the reaction of [WOF(OH)2(H2O)2] with HF in water to give [WOF2(OH)(H2O)2] and H2O was studied in ωB97M-V/C-PCM//B3LYP-D4 with no outer waters (remark: not checked against measurements, and ωB97M-V/SMD's mean absolute error on binding constants is 8.1 log units), where its logarithmic equilibrium constant log K at 25 °C equals 5.3.

the reaction [Si(OH)4] + C2H2O4 ⇌ [Si(C2HO4)(OH)3(H2O)] in aqueous solution (ligand, in any protonation state: oxalate) was studied in ωB97M-V/SMD//B3LYP-D4 with no outer waters (remark: not checked against measurements, and ωB97M-V/SMD's mean absolute error on binding constants is 8.1 log units), where its logarithmic equilibrium constant log K at 25 °C equals -7.6 and its ΔG°_rxn(25 °C) equals 43.7 kJ/mol.

Within DLPNO-CCSD(T)/CBS//B3LYP-D4 plus ωB97M-V/SMD solvation with no outer waters, the aqueous equilibrium [Hf(OH)2(H2O)6]²⁺ + C2H4O2 ⇌ [Hf(C2H3O2)(OH)(H2O)4]²⁺ + 3 H2O (ligand, in any protonation state: acetate) (remark: not checked against measurements, and ωB97M-V/SMD's mean absolute error on binding constants is 8.1 log units) is found to have a logarithmic equilibrium constant log K at 25 °C of 7.9.

Within r2SCAN-D4/SMD//B3LYP-D4 with no outer waters, the aqueous ligand substitution [Sb(HO2)(OH)5]⁻ + H2O2 → [Sb(HO2)2(OH)4]⁻ + H2O (ligand, in any protonation state: peroxide) (remark: not checked against measurements, and ωB97M-V/SMD's mean absolute error on binding constants is 8.1 log units) is found to have a logarithmic equilibrium constant log K at 25 °C of 0.3.

the aqueous equilibrium [Zr(OH)4(H2O)2] + HSO3⁻ + H⁺ ⇌ [Zr(SO3)(OH)2(H2O)4] (ligand, in any protonation state: sulfite) was studied in ωB97M-V/C-PCM//B3LYP-D4 with no outer waters and a literature proton hydration energy (remark: not checked against measurements, and ωB97M-V/SMD's mean absolute error on binding constants is 8.1 log units), where its logarithmic equilibrium constant log K at 25 °C equals 6.5.

the aqueous equilibrium [TiCl3(OH)(H2O)2] + Cl⁻ + H⁺ ⇌ [TiCl4(H2O)2] + H2O was studied in r2SCAN-D4/SMD//B3LYP-D4 with no outer waters and a literature proton hydration energy (remark: not checked against measurements, and ωB97M-V/SMD's mean absolute error on binding constants is 8.1 log units), where its logarithmic equilibrium constant log K at 25 °C equals 1.7.

the aqueous ligand substitution [Ge(OH)5]⁻ + C4H6O6 → [Ge(C4H4O6)(OH)3(H2O)]⁻ + H2O (ligand, in any protonation state: L-tartrate) was studied in LC-ωPBE-D3(BJ)/SMD//B3LYP-D4 with no outer waters (remark: not checked against measurements, and ωB97M-V/SMD's mean absolute error on binding constants is 8.1 log units), where its logarithmic equilibrium constant log K at 25 °C equals 9.1.

Within ωB97M-V/SMD//B3LYP-D4 with 12 explicit outer waters, the aqueous equilibrium [TaO(OH)4(H2O)]⁻ + C6H6O2 ⇌ [TaO(C6H4O2)(OH)2(H2O)]⁻ + 2 H2O (ligand, in any protonation state: catecholate) (remark: not checked against measurements, and ωB97M-V/SMD's mean absolute error on binding constants is 1.8 log units) is found to have a logarithmic equilibrium constant log K at 25 °C of 7.8 and a ΔG°_rxn(25 °C) of -44.5 kJ/mol.

Within r2SCAN-D4/SMD//B3LYP-D4 with 12 explicit outer waters, the ligand exchange [Ti(OH)4(H2O)2] + C4H6O5 → [Ti(C4H3O5)(OH)(H2O)2] + 3 H2O in water (ligand, in any protonation state: L-malate) (remark: not checked against measurements, and ωB97M-V/SMD's mean absolute error on binding constants is 1.8 log units) is found to have a logarithmic equilibrium constant log K at 25 °C of 9.4.

Within PBE0-D3(BJ)/SMD//B3LYP-D4 with no outer waters and a literature proton hydration energy, the formation of [WO2Cl2(H2O)2] and H2O from [WO2Cl(OH)(H2O)2], Cl⁻ and H⁺ in aqueous solution (remark: not checked against measurements, and ωB97M-V/SMD's mean absolute error on binding constants is 8.1 log units) is found to have a logarithmic equilibrium constant log K at 25 °C of 4.1.

the formation of [Ti(NH2O)(OH)(H2O)4]²⁺ from [TiO(H2O)5]²⁺ and NH2OH in aqueous solution with release of H2O (ligand, in any protonation state: hydroxylamine) was studied in PBE0-D3(BJ)/SMD//B3LYP-D4 with no outer waters (remark: not checked against measurements, and ωB97M-V/SMD's mean absolute error on binding constants is 8.1 log units), where its logarithmic equilibrium constant log K at 25 °C equals 9.7.

[Hf(OH)4(H2O)2](aq) + HSO4⁻(aq) + H⁺(aq) ⇌ [Hf(SO4)(OH)2(H2O)3](aq) + H2O (ligand, in any protonation state: sulfate) was studied in DLPNO-CCSD(T)/CBS//B3LYP-D4 plus ωB97M-V/SMD solvation with no outer waters and a literature proton hydration energy (remark: not checked against measurements, and ωB97M-V/SMD's mean absolute error on binding constants is 8.1 log units), where its logarithmic equilibrium constant log K at 25 °C equals 11.1.

[Ge(OH)6]2- + H2O2 = [Ge(HO2)(OH)5]2- + H2O (aqueous) (ligand, in any protonation state: peroxide) was studied in r2SCAN-D4/SMD//B3LYP-D4 with no outer waters (remark: not checked against measurements, and ωB97M-V/SMD's mean absolute error on binding constants is 8.1 log units), where its logarithmic equilibrium constant log K at 25 °C equals 4.9.

the aqueous equilibrium [Hf(OH)4(H2O)2] + NCS⁻ + H⁺ ⇌ [Hf(NCS)(OH)3(H2O)2] + H2O (ligand, in any protonation state: thiocyanate) was studied in r2SCAN-D4/SMD//B3LYP-D4 with 12 explicit outer waters (remark: not checked against measurements, and ωB97M-V/SMD's mean absolute error on binding constants is 1.8 log units), where its logarithmic equilibrium constant log K at 25 °C equals 5.7.

the aqueous ligand substitution [B(OH)4]⁻ + C2H5NO2 → [B(C2H4NO2)(OH)3]⁻ + H2O (ligand, in any protonation state: glycinate) was studied in ωB97M-V/SMD//B3LYP-D4 with 12 explicit outer waters (remark: not checked against measurements, and ωB97M-V/SMD's mean absolute error on binding constants is 1.8 log units), where its logarithmic equilibrium constant log K at 25 °C equals -2.4 and its ΔG°_rxn(25 °C) equals 13.9 kJ/mol.

[Hf(OH)6]2- + H4SiO4 = [Hf(H3SiO4)(OH)5]2- + H2O (aqueous) (ligand, in any protonation state: silicate) was studied in PBE0-D3(BJ)/SMD//B3LYP-D4 with 12 explicit outer waters (remark: not checked against measurements, and ωB97M-V/SMD's mean absolute error on binding constants is 1.8 log units; a structure keeps a stray imaginary mode), where its logarithmic equilibrium constant log K at 25 °C equals 5.4.

Within ωB97M-V/SMD//B3LYP-D4 with 12 explicit outer waters plus a DLPNO-CCSD(T) correction found without them, [MoO3(C2H4NO2)(OH)]2- + C2H5NO2 = [MoO3(C2H4NO2)2]2- + H2O (aqueous) (ligand, in any protonation state: glycinate) (remark: not checked against measurements, and ωB97M-V/SMD's mean absolute error on binding constants is 1.8 log units) is found to have a logarithmic equilibrium constant log K at 25 °C of 7.8.

the aqueous equilibrium [Si(C2H3O2)(OH)4]⁻ + C2H4O2 ⇌ [Si(C2H3O2)2(OH)3]⁻ + H2O (ligand, in any protonation state: acetate) was studied in ωB97M-V/C-PCM//B3LYP-D4 with no outer waters (remark: not checked against measurements, and ωB97M-V/SMD's mean absolute error on binding constants is 8.1 log units), where its logarithmic equilibrium constant log K at 25 °C equals 1.6.

the aqueous equilibrium [TeCl3(OH)(H2O)] + Cl⁻ + H⁺ ⇌ [TeCl4(H2O)2] was studied in LC-ωPBE-D3(BJ)/SMD//B3LYP-D4 with no outer waters and a literature proton hydration energy (remark: not checked against measurements, and ωB97M-V/SMD's mean absolute error on binding constants is 8.1 log units), where its logarithmic equilibrium constant log K at 25 °C equals -1.3.

Within r2SCAN-D4/SMD//B3LYP-D4 with no outer waters, [MoO4]2- + C4H6O5 = [MoO2(C4H3O5)(OH)]2- + H2O (aqueous) (ligand, in any protonation state: L-malate) (remark: not checked against measurements, and ωB97M-V/SMD's mean absolute error on binding constants is 8.1 log units) is found to have a logarithmic equilibrium constant log K at 25 °C of 11.2.

the aqueous equilibrium [Ti(OH)4(H2O)2] + HF ⇌ [TiF(OH)3(H2O)2] + H2O was studied in LC-ωPBE-D3(BJ)/SMD//B3LYP-D4 with no outer waters (remark: not checked against measurements, and ωB97M-V/SMD's mean absolute error on binding constants is 8.1 log units), where its logarithmic equilibrium constant log K at 25 °C equals 12.0.

the aqueous equilibrium [Sb(OH)4]⁻ + C2H2O4 ⇌ [Sb(C2O4)(OH)2]⁻ + 2 H2O (ligand, in any protonation state: oxalate) was studied in r2SCAN-D4/SMD//B3LYP-D4 with no outer waters (remark: not checked against measurements, and ωB97M-V/SMD's mean absolute error on binding constants is 8.1 log units), where its logarithmic equilibrium constant log K at 25 °C equals 18.8.

Within PBE0-D3(BJ)/SMD//B3LYP-D4 with 12 explicit outer waters, the aqueous equilibrium [Si(OH)4] + C2H6O2 ⇌ [Si(C2H5O2)(OH)3] + H2O (ligand, in any protonation state: ethylene glycol) (remark: not checked against measurements, and ωB97M-V/SMD's mean absolute error on binding constants is 1.8 log units) is found to have a logarithmic equilibrium constant log K at 25 °C of -1.9.

Within PBE0-D3(BJ)/SMD//B3LYP-D4 with 12 explicit outer waters, the aqueous equilibrium [WO4]²⁻ + H3PO4 + H2O ⇌ [WO2(HPO4)(OH)2(H2O)]²⁻ (ligand, in any protonation state: phosphate) (remark: not checked against measurements, and ωB97M-V/SMD's mean absolute error on binding constants is 1.8 log units) is found to have a logarithmic equilibrium constant log K at 25 °C of 1.6.